1. Yb2(CN2)3 in R-3c: DFT-r2SCAN shortest C–N bond length 1.22 Å, shortest Yb–N bond length 2.30 Å
2. Cu7GaSi2 in I4/mmm: DFT-r2SCAN shortest Cu–Si bond length 2.35 Å, distance between nearest copper atoms 2.53 Å, shortest Cu–Ga bond length 2.53 Å
3. beta-Ti3Au in Pm-3n: DFT-r2SCAN distance between nearest titanium atoms 2.54 Å, shortest Ti–Au bond length 2.84 Å
4. Mn3TiSb2(PO4)6 in P1: r²SCAN+U shortest P–O bond length 1.50 Å, shortest Mn–O bond length 1.85 Å, shortest Ti–O bond length 1.90 Å, shortest Sb–O bond length 2.00 Å
5. CuV6O15 in P1: r²SCAN+U shortest V–O bond length 1.57 Å, shortest Cu–O bond length 1.85 Å
6. Zn3Ga3Al in R-3: DFT-r2SCAN shortest Zn–Ga bond length 2.69 Å, shortest Zn–Al bond length 2.78 Å
7. CuMgF5 in C2/c: DFT-r2SCAN shortest Cu–F bond length 1.85 Å, shortest Mg–F bond length 1.91 Å
8. RbAcNb2O7 in P4/mmm: DFT-r2SCAN shortest Nb–O bond length 1.77 Å, shortest Ac–O bond length 2.76 Å, shortest Rb–O bond length 3.15 Å